Formula; Space group; System; Method; γ_surf [J/m²]
TaNi; P4/nmm; (001) surface, no spin; r²SCAN; 2.49